Simulation summary

* cesium hydride (100) (Fm-3m)/barium stannate (110) (Pm-3m) interface, coincidence cell 2: r2SCAN+rVV10 with HSE06 band edges valence band offset ΔE<sub>v</sub> (positive if lower in BaSnO<sub>3</sub>) 2.23 eV, conduction band offset ΔE<sub>c</sub> (positive if lower in BaSnO<sub>3</sub>) 2.86 eV